Relaxed structures from a DFT study of randomly placed Pt atoms on Mo sites in Mo (Im-3m); 12.0 per 100 lattice sites

They can include metastable forms, forms that only their symmetry keeps from distorting, and reference structures, such as a clean host or a free molecule. Many lattices were held, and may come from another functional. Learned potentials proposed many of the starting structures, and made any amorphous part.

A periodic cell (176 Mo and 24 Pt atoms), relaxed in PBEsol with the lattice free:
200
Lattice="-3.1129 -6.2408 -12.5454 3.1021 -12.465 6.2671 -13.9996 -1.5657 4.7054" pbc="T T T"
Mo -4.674 -7.776 -11.025
Mo -6.204 -9.328 -9.397
Mo -3.125 -9.33 -9.435
Mo -6.24 -6.212 -9.421
Mo -3.204 -6.23 -9.334
Pt -1.517 -14.181 -7.891
Mo -1.627 -10.924 -7.906
Mo -10.97 -7.827 -7.859
Mo -7.733 -7.757 -7.883
Mo -4.699 -10.953 -7.827
Mo -7.715 -10.935 -7.838
Mo -14.025 -7.848 -7.826
Mo -4.632 -7.813 -7.837
Mo -4.681 -4.664 -7.828
Pt -1.547 -7.863 -7.73
Mo -9.404 -12.472 -6.348
Mo -3.116 -12.465 -6.27
Pt -9.327 -9.37 -6.338
Mo -6.299 -9.358 -6.274
Mo -12.511 -6.301 -6.288
Mo -9.35 -6.341 -6.275
Mo -6.217 -6.251 -6.28
Mo -0.008 -18.656 -6.22
Mo -6.361 -15.63 -6.21
Mo -3.153 -15.61 -6.227
Pt -12.377 -12.494 -6.177
Mo -6.273 -12.427 -6.232
Mo -12.366 -9.446 -6.232
Mo -3.184 -9.398 -6.243
Mo -15.541 -9.271 -6.18
Mo -3.092 -6.169 -6.174
Mo -1.617 -14.066 -4.801
Mo -1.622 -10.93 -4.753
Mo -1.417 -7.907 -4.849
Mo -4.69 -7.832 -4.761
Mo -7.868 -17.158 -4.715
Mo -4.729 -17.133 -4.674
Mo -1.519 -17.136 -4.682
Mo -7.779 -13.995 -4.706
Mo -4.7 -14.021 -4.735
Mo -14.018 -10.899 -4.716
Mo -7.771 -10.934 -4.653
Mo -4.683 -10.919 -4.669
Mo -10.912 -7.803 -4.665
Mo -7.761 -7.768 -4.656
Mo -7.74 -4.717 -4.74
Mo -4.699 -4.672 -4.732
Mo -1.592 -4.571 -4.714
Mo -14.015 -14.049 -4.634
Mo -10.834 -14.036 -4.57
Mo -10.827 -10.918 -4.606
Mo -13.895 -7.825 -4.57
Mo -12.409 -12.499 -3.276
Mo -9.441 -18.691 -3.209
Mo -6.282 -18.725 -3.157
Mo -12.393 -15.772 -3.191
Pt -0.009 -12.486 -3.168
Mo -0.039 -9.493 -3.151
Mo -9.329 -9.334 -3.156
Mo -3.105 -9.281 -3.154
Pt -3.043 -6.365 -3.236
Mo -15.621 -6.228 -3.223
Mo -12.371 -6.185 -3.183
Mo -6.316 -15.59 -3.094
Mo -3.178 -15.587 -3.146
Mo -0.083 -15.449 -3.112
Mo -9.306 -12.531 -3.123
Mo -6.185 -12.472 -3.104
Mo -3.071 -12.453 -3.125
Mo -6.221 -9.348 -3.134
Mo -9.286 -6.171 -3.115
Mo -6.144 -6.23 -3.101
Mo -3.189 -3.204 -3.15
Mo -6.282 -3.109 -3.135
Mo -12.488 -9.436 -3.037
Pt -9.273 -15.561 -2.943
Mo -4.694 -17.146 -1.568
Pt -13.92 -14.06 -1.63
Mo -4.668 -14.028 -1.588
Mo -1.607 -14.036 -1.559
Mo -14.001 -11.219 -1.629
Mo -10.84 -10.957 -1.597
Mo -7.764 -10.896 -1.552
Mo -4.642 -10.908 -1.556
Mo -1.568 -10.876 -1.558
Mo -10.895 -7.776 -1.614
Mo -4.663 -7.833 -1.558
Mo -1.408 -7.826 -1.571
Pt -14 -7.607 -1.641
Mo -13.997 -4.686 -1.573
Mo -4.652 -4.69 -1.566
Mo -1.49 -4.614 -1.574
Pt -1.566 -1.546 -1.596
Mo -7.77 -17.261 -1.534
Mo -13.997 -17.155 -1.492
Mo -10.908 -17.224 -1.539
Mo -11.017 -14.033 -1.517
Mo -7.732 -13.969 -1.507
Mo -7.776 -7.783 -1.548
Mo -10.912 -4.721 -1.542
Mo -7.713 -4.724 -1.514
Pt -12.575 -9.452 -0.164
Mo -9.382 -9.351 -0.054
Mo -9.34 -3.087 -0.08
Mo -12.386 -15.747 -0.002
Mo -9.321 -15.597 -0.048
Mo -6.234 -15.621 0.04
Mo -3.142 -15.584 -0.01
Mo -0.006 -15.506 -0.012
Mo -9.336 -12.481 -0.013
Mo -6.19 -12.466 0.035
Mo -12.403 -12.43 -0.022
Mo -3.055 -12.448 0.044
Mo -6.239 -9.366 0.006
Mo -3.076 -9.302 -0.024
Mo -12.435 -6.271 0.029
Mo -9.326 -6.212 0.035
Mo -3.099 -3.198 0.041
Mo -6.2 -3.109 0.025
Mo 0.061 -3.113 0.033
Pt 0.018 -12.491 0.074
Mo 0.034 -9.451 0.07
Pt -3.099 -6.272 0.091
Mo -6.139 -6.249 0.09
Mo -0.099 -6.215 0.062
Pt -12.425 -18.741 0.172
Mo -11.003 -7.859 1.417
Mo -7.773 -17.186 1.506
Mo -7.819 -13.998 1.532
Mo -4.669 -14.018 1.499
Mo -1.591 -10.841 1.548
Mo -14.127 -7.796 1.521
Mo -7.783 -7.808 1.51
Mo -10.981 -4.597 1.505
Mo -10.827 -17.124 1.618
Mo -1.582 -14.117 1.59
Mo -10.965 -14.027 1.559
Mo -10.847 -10.906 1.558
Mo -7.785 -10.894 1.583
Mo -4.713 -10.947 1.56
Mo -4.644 -7.962 1.56
Mo -13.979 -4.731 1.553
Mo -7.776 -4.656 1.567
Mo -1.507 -4.614 1.603
Mo -4.677 -4.517 1.56
Mo -7.782 -1.576 1.616
Mo -4.676 -1.514 1.573
Mo 1.557 -14.053 1.677
Mo -1.505 -7.837 1.688
Pt -9.567 -6.248 2.939
Mo -9.415 -9.243 3.04
Mo -3.179 -6.187 2.987
Mo -12.374 -15.607 3.146
Mo -9.294 -15.574 3.097
Mo -9.336 -12.472 3.098
Mo -12.391 -12.381 3.115
Mo -0.144 -12.44 3.092
Mo -3.169 -9.469 3.111
Mo -0.011 -9.401 3.134
Mo -12.412 -6.282 3.135
Pt -6.079 -6.3 3.073
Mo -0.042 -6.184 3.131
Mo -9.379 -3.162 3.1
Mo -12.539 -3.077 3.146
Pt -6.239 -15.6 3.155
Mo -6.189 -12.513 3.204
Pt -3.08 -12.436 3.226
Pt -12.508 -9.349 3.169
Mo -6.261 -9.314 3.19
Mo -6.225 -3.155 3.213
Mo -7.946 -7.711 4.472
Mo -7.891 -4.691 4.564
Mo -1.452 -14.065 4.75
Mo -10.977 -14.013 4.688
Mo -7.943 -14.032 4.661
Mo -7.88 -10.854 4.658
Mo -4.733 -10.858 4.733
Mo 1.646 -10.889 4.712
Pt -1.674 -7.783 4.684
Mo -4.452 -7.744 4.69
Mo -10.909 -4.638 4.715
Mo -4.532 -14.139 4.771
Pt -10.763 -10.837 4.815
Mo -1.508 -10.815 4.773
Mo -10.941 -7.833 4.786
Pt -6.293 -9.079 6.071
Mo -9.374 -15.581 6.233
Pt -6.258 -12.61 6.152
Mo -3.167 -12.468 6.219
Mo -9.216 -12.485 6.315
Mo -0.04 -12.425 6.279
Mo -12.489 -9.294 6.322
Mo -9.187 -9.126 6.282
Mo -12.335 -6.208 6.268
Mo -12.405 -12.438 6.355
Mo -10.802 -10.867 7.644
Mo -10.948 -14.02 7.736
Mo -7.671 -10.781 7.718
Mo -7.764 -14.132 7.872
Pt -9.326 -12.429 9.254

A periodic cell (176 Mo and 24 Pt atoms), relaxed in PBEsol with the lattice free:
200
Lattice="0.0168 -6.2291 -12.5084 -12.5063 -6.2307 3.1448 -6.2369 12.4522 -6.2428" pbc="T T T"
Pt -7.774 4.526 -17.165
Mo -15.6 0.047 -15.596
Mo -12.492 0.046 -15.598
Mo -9.3 0.052 -15.644
Mo -6.104 3.028 -15.581
Mo -12.526 3.157 -15.603
Mo -6.219 6.235 -15.557
Mo -9.416 3.084 -15.522
Mo -7.773 4.644 -14.249
Mo -17.266 -1.558 -14.072
Mo -10.917 -1.581 -14.084
Mo -14.016 -1.519 -14.086
Mo -10.954 1.53 -14.069
Mo -7.748 1.524 -14.076
Mo -4.668 4.659 -14.058
Mo -10.945 4.766 -14.066
Mo -7.797 -1.532 -13.997
Mo -4.633 -1.55 -14.046
Mo -17.214 1.478 -13.996
Mo -14.005 1.542 -13.987
Mo -4.671 1.512 -14.026
Mo -15.582 -6.191 -12.491
Mo -12.497 -6.226 -12.487
Mo -6.219 -3.192 -12.521
Pt -15.558 -3.116 -12.517
Mo -12.544 -3.116 -12.483
Mo -3.065 -3.132 -12.492
Mo -15.597 -0.081 -12.488
Mo -12.485 -0.001 -12.482
Mo -6.223 -0.019 -12.51
Mo -3.106 -0.04 -12.541
Mo -9.367 0.053 -12.506
Mo -15.587 3.106 -12.528
Mo -12.426 3.124 -12.487
Pt -9.328 3.161 -12.514
Mo -6.286 3.162 -12.482
Mo -9.185 6.075 -12.463
Pt -6.285 6.229 -12.51
Mo -9.387 -3.131 -12.422
Mo -6.189 9.226 -12.443
Mo -10.928 -7.773 -11.001
Mo -10.937 -4.718 -10.973
Mo -4.585 -4.702 -10.968
Mo -10.941 -1.524 -11.003
Mo -4.64 -1.538 -11.008
Mo -14.042 -7.803 -10.912
Mo -4.626 -7.827 -10.921
Mo -1.541 -4.695 -10.946
Mo -7.816 -4.645 -10.906
Mo -7.779 -1.584 -10.934
Mo -1.558 -1.566 -10.902
Mo -10.941 1.54 -10.926
Mo -7.736 1.493 -10.942
Mo -4.62 1.546 -10.935
Mo -17.174 1.575 -10.947
Mo -14.073 1.558 -10.931
Mo -4.595 4.62 -10.898
Mo -10.954 4.707 -10.877
Mo -7.813 7.804 -10.9
Mo -7.775 -7.752 -10.771
Mo -14.026 -4.695 -10.801
Mo -14.02 -1.519 -10.823
Mo -7.723 4.617 -10.797
Mo -14.088 4.7 -10.84
Mo -6.229 -6.152 -9.471
Mo -15.671 -3.113 -9.459
Mo -9.31 3.031 -9.483
Mo -12.426 -9.352 -9.37
Mo -12.442 -6.3 -9.407
Mo -9.369 -6.21 -9.36
Mo -3.095 -6.189 -9.434
Mo -12.403 -3.08 -9.408
Mo -9.372 -0.086 -9.361
Mo -6.261 -0.088 -9.414
Mo -3.185 -0.065 -9.389
Mo -15.74 0.047 -9.407
Mo -12.469 0.067 -9.369
Mo -15.644 3.097 -9.391
Mo -12.531 3.101 -9.405
Mo -3.121 3.078 -9.355
Mo -6.201 6.214 -9.387
Mo -9.294 6.265 -9.362
Mo -12.519 6.389 -9.444
Mo -6.228 9.341 -9.374
Pt -9.484 -3.059 -9.302
Pt -6.09 -3.11 -9.326
Mo -3.322 -3.032 -9.347
Mo -6.196 3.038 -9.341
Pt -9.406 -9.388 -9.242
Pt -10.915 4.652 -7.986
Mo -1.647 -4.584 -7.867
Mo -7.82 1.54 -7.851
Mo -10.961 -7.754 -7.764
Pt -14.045 -4.712 -7.825
Mo -11.053 -4.711 -7.84
Mo -7.758 -4.657 -7.777
Pt -1.407 -1.644 -7.829
Pt -14.108 -1.451 -7.813
Mo -7.768 -1.532 -7.775
Mo -4.711 1.44 -7.785
Mo -14.063 1.555 -7.807
Mo -10.923 1.652 -7.817
Mo -7.812 4.607 -7.821
Mo -4.695 4.626 -7.792
Mo -17.096 4.687 -7.775
Pt -14.157 4.77 -7.816
Mo -10.968 7.74 -7.825
Mo -7.781 7.778 -7.832
Mo -4.683 7.761 -7.787
Mo -7.773 -7.721 -7.721
Pt -4.583 -4.821 -7.658
Mo -11.037 -1.441 -7.747
Mo -17.139 1.564 -7.743
Pt -4.785 -1.388 -7.598
Mo -9.446 -3.13 -6.425
Mo -12.471 -9.407 -6.295
Mo -12.458 -6.258 -6.259
Mo -9.384 -6.229 -6.264
Mo -3.017 0.049 -6.252
Mo -9.367 0.051 -6.25
Mo -12.519 3.1 -6.252
Mo -3.072 3.097 -6.263
Mo -9.354 3.168 -6.272
Mo -6.288 6.174 -6.26
Mo -9.42 9.23 -6.27
Mo -6.205 9.279 -6.289
Mo -6.285 -6.26 -6.223
Mo -12.489 -3.086 -6.233
Mo -6.274 -3.134 -6.209
Mo -3.099 -3.086 -6.179
Mo -15.641 0.044 -6.173
Mo -12.461 0.088 -6.208
Mo -6.224 3.039 -6.191
Mo -15.619 3.132 -6.152
Pt -9.369 6.246 -6.221
Mo -15.635 6.34 -6.163
Mo -12.349 6.258 -6.23
Pt -6.471 0.039 -5.971
Mo -11.035 -4.718 -4.812
Mo -4.628 -4.714 -4.822
Mo -4.566 -1.508 -4.796
Mo -10.972 -7.811 -4.655
Mo -14.086 -4.732 -4.734
Mo -7.875 -4.581 -4.749
Mo -14.045 -1.565 -4.725
Mo -1.494 -1.552 -4.699
Mo -4.552 1.537 -4.699
Mo -14.075 1.578 -4.674
Mo -7.937 1.672 -4.657
Mo -17.157 4.668 -4.653
Mo -14.025 4.707 -4.712
Mo -7.851 4.676 -4.668
Mo -4.635 4.681 -4.727
Mo -4.706 7.734 -4.701
Mo -14.013 7.782 -4.654
Pt -8.012 -1.733 -4.612
Mo -10.883 -1.493 -4.647
Mo -10.942 1.663 -4.648
Mo -10.986 7.799 -4.645
Mo -7.792 7.845 -4.635
Pt -10.929 4.587 -4.532
Mo -9.459 -6.133 -3.187
Mo -12.458 -3.149 -3.169
Pt -6.088 -3.092 -3.208
Mo -12.482 0.018 -3.184
Mo -12.466 -6.198 -3.075
Pt -9.565 -3.344 -3.115
Mo -3.16 -3.12 -3.131
Mo -15.606 -0.005 -3.11
Mo -6.223 0.014 -3.098
Mo -3.092 -0.005 -3.144
Mo -9.347 0.147 -3.135
Mo -12.538 3.088 -3.061
Pt -6.203 3.102 -3.13
Mo -3.124 3.14 -3.126
Mo -6.214 6.119 -3.138
Mo -15.614 3.128 -3.042
Mo -9.28 3.131 -2.998
Mo -7.952 -1.599 -1.853
Mo -14.006 -1.569 -1.571
Mo -4.602 -1.555 -1.569
Pt -10.943 -1.494 -1.571
Mo -7.759 -4.805 -1.545
Mo -14.021 -4.657 -1.534
Mo -1.545 -1.58 -1.536
Mo -14.034 1.5 -1.547
Mo -10.944 1.523 -1.513
Mo -4.611 1.528 -1.541
Mo -1.546 1.542 -1.545
Mo -7.846 1.568 -1.51
Mo -10.985 -4.664 -1.444
Mo -6.319 -3.019 -0.053
Pt -6.378 -0.149 -0.079
Mo -12.508 -6.256 0.033
Mo -12.516 -3.142 0.033
Pt -9.177 -3.019 0.003
Mo -9.223 -0.077 0.019
Mo -3.139 -0.03 -0.021
Mo -0.005 0.005 -0.009
Mo -10.955 -4.654 1.585

A periodic cell (176 Mo and 24 Pt atoms), relaxed in PBEsol with the lattice free:
200
Lattice="0.0038 12.445 6.2321 -0.006 6.2418 -12.5027 -15.6257 -0.0008 -0.008" pbc="T T T"
Pt -12.396 6.252 -12.41
Pt -14.202 7.828 -10.918
Pt -7.806 7.833 -10.947
Mo -4.697 7.773 -10.933
Mo -1.538 7.803 -10.915
Mo -10.808 7.857 -10.808
Mo -12.475 6.217 -9.52
Mo -9.348 6.169 -9.384
Mo -3.135 6.233 -9.378
Mo -3.182 9.326 -9.39
Mo -12.481 9.428 -9.407
Mo -9.293 9.556 -9.367
Pt -9.427 12.424 -9.397
Mo -15.548 12.464 -9.381
Mo -0.03 6.192 -9.333
Mo -6.226 6.257 -9.349
Mo -0.076 9.382 -9.345
Mo -12.443 12.47 -9.326
Pt -6.163 9.404 -9.242
Pt -1.698 13.927 -7.972
Mo -14.004 4.711 -7.857
Mo -13.998 7.798 -7.88
Mo -14.106 10.903 -7.872
Mo -4.711 14.033 -7.923
Pt -7.686 14.069 -7.874
Mo -10.939 4.705 -7.781
Mo -7.815 4.693 -7.821
Mo -4.696 4.653 -7.836
Mo -1.616 4.72 -7.815
Mo -4.654 7.742 -7.763
Pt -10.921 7.807 -7.831
Mo -7.901 7.783 -7.833
Mo -1.539 7.816 -7.761
Mo -10.941 10.79 -7.762
Mo -1.668 10.993 -7.815
Mo -14.074 14.071 -7.776
Mo -10.938 14.104 -7.759
Mo -7.74 11.014 -7.733
Pt -4.599 11.128 -7.699
Mo -9.422 12.41 -6.368
Mo -0.147 15.615 -6.401
Mo -15.592 6.123 -6.292
Mo -12.534 6.249 -6.256
Mo -6.257 6.225 -6.266
Mo -6.261 9.319 -6.325
Mo -3.168 9.328 -6.279
Mo -15.597 9.395 -6.326
Mo -15.572 12.409 -6.274
Mo -12.513 15.623 -6.305
Mo -9.366 15.666 -6.332
Mo -12.607 3.178 -6.213
Mo -9.373 3.168 -6.215
Mo -9.357 6.217 -6.222
Mo -3.159 6.2 -6.207
Mo -12.561 9.413 -6.221
Mo -9.334 9.386 -6.227
Pt -12.585 12.433 -6.25
Mo -6.307 12.476 -6.168
Mo -6.236 15.578 -6.178
Mo -3.067 12.58 -6.125
Pt -3.089 15.409 -6.128
Mo -10.963 7.812 -4.757
Pt -1.437 7.864 -4.769
Mo -4.729 4.569 -4.732
Mo -10.944 4.678 -4.683
Mo -7.809 4.658 -4.682
Mo -1.573 4.699 -4.686
Mo -14.116 7.805 -4.715
Mo -7.822 7.782 -4.711
Mo -4.709 7.792 -4.696
Mo -10.913 10.929 -4.655
Mo -7.814 10.923 -4.697
Mo -4.684 10.882 -4.729
Mo -1.566 10.858 -4.706
Mo -7.912 14.046 -4.733
Pt -10.829 14.05 -4.744
Pt -14.203 14.214 -4.717
Mo -14.154 17.098 -4.695
Mo -1.551 17.146 -4.68
Mo -7.764 17.189 -4.738
Mo -4.675 17.164 -4.737
Mo -14.056 4.698 -4.63
Mo -14.109 10.899 -4.63
Mo -4.785 13.965 -4.635
Mo -1.398 13.998 -4.627
Mo -10.883 17.055 -4.645
Mo -12.504 12.458 -3.276
Mo -15.623 3.081 -3.204
Mo -6.247 6.174 -3.204
Pt -3.108 6.29 -3.176
Mo -6.302 9.378 -3.23
Mo -3.149 15.54 -3.202
Mo -12.475 15.657 -3.151
Mo -12.503 3.111 -3.122
Mo -9.383 3.112 -3.141
Mo -3.089 3.185 -3.09
Mo -15.619 6.177 -3.119
Mo -9.377 6.241 -3.132
Mo -12.503 6.251 -3.126
Mo -9.382 9.336 -3.141
Mo -3.135 9.336 -3.091
Mo -12.497 9.364 -3.128
Mo -15.597 12.418 -3.102
Mo -9.359 12.413 -3.14
Mo -3.138 12.417 -3.149
Mo -6.289 12.452 -3.111
Mo -9.341 15.597 -3.114
Mo -6.282 15.577 -3.139
Mo -6.282 3.073 -3.044
Mo -15.594 9.343 -3.046
Mo -0.043 15.581 -2.974
Mo -4.547 1.488 -1.685
Mo -13.929 13.956 -1.651
Mo -1.532 1.544 -1.563
Mo -10.929 1.601 -1.591
Mo -14.046 4.647 -1.553
Mo -10.954 4.694 -1.582
Mo -7.87 4.678 -1.601
Mo -4.662 4.72 -1.626
Mo -14.048 7.776 -1.563
Mo -10.934 7.811 -1.59
Mo -7.783 7.767 -1.563
Pt -4.837 7.768 -1.567
Mo -1.447 7.763 -1.606
Mo -7.835 10.868 -1.581
Mo -4.729 10.859 -1.627
Mo -1.54 10.879 -1.626
Mo -10.958 10.959 -1.558
Mo -7.889 13.993 -1.587
Mo -1.606 13.973 -1.589
Mo -14.089 1.55 -1.515
Mo -7.93 1.555 -1.461
Mo -1.522 4.67 -1.539
Mo -14.058 10.897 -1.539
Pt -10.935 14.009 -1.467
Mo -4.723 13.99 -1.539
Pt -6.116 3.07 -0.162
Mo -6.216 0.05 -0.083
Mo -0.042 3.123 -0.073
Mo -3.072 6.276 -0.117
Mo -3.122 12.355 -0.101
Pt -15.564 15.54 -0.074
Mo -3.067 15.576 -0.086
Mo -3.106 0.052 0.016
Mo -12.46 3.027 -0.016
Mo -3.165 3.125 -0.025
Mo -9.4 3.171 -0.02
Mo -6.307 6.083 -0.023
Mo -15.599 6.215 -0.008
Mo -12.488 6.19 0.002
Mo -9.386 6.232 0.037
Mo -12.531 9.344 -0.012
Mo -9.384 9.313 -0.038
Pt -3.092 9.322 0.03
Mo -6.252 9.375 -0.021
Mo -12.541 12.428 0.023
Mo -9.348 12.398 0.047
Mo -6.298 12.434 -0.033
Mo -0.006 12.531 -0.008
Mo -6.302 15.561 -0.05
Mo -0.039 9.363 0.075
Mo -14.059 4.609 1.535
Mo -7.76 4.573 1.488
Mo -1.558 4.638 1.549
Mo -10.963 4.667 1.536
Mo -4.634 4.662 1.528
Mo -4.757 7.738 1.455
Mo -1.522 7.652 1.545
Mo -10.978 7.817 1.547
Mo -7.846 10.85 1.524
Mo -14.049 10.899 1.544
Mo -4.714 10.994 1.539
Mo -1.577 11.009 1.503
Mo -10.926 14.001 1.512
Mo -7.796 14.028 1.545
Pt -4.627 14.01 1.516
Mo -14.041 7.722 1.56
Mo -7.805 7.773 1.561
Mo -10.954 10.896 1.554
Mo -14.043 13.972 1.596
Mo -1.638 14.023 1.563
Mo -3.195 6.19 2.894
Mo -3.108 9.315 2.859
Mo -6.293 6.13 2.994
Mo -6.187 9.345 2.958
Mo -9.41 9.287 3.065
Mo -12.56 9.352 3.12
Pt -0.035 9.409 3.104
Mo -15.609 12.4 3.118
Mo -9.328 12.415 3.118
Mo -3.022 12.412 3.094
Mo -12.47 12.442 3.166
Pt -6.326 12.459 3.174
Mo -10.916 10.89 4.634
Mo -7.748 10.775 4.683
Pt -4.606 10.765 4.706
Mo -14.085 10.897 4.735
Mo -1.748 10.877 4.66
Mo -9.428 12.439 6.212
Mo -0.026 12.395 6.202
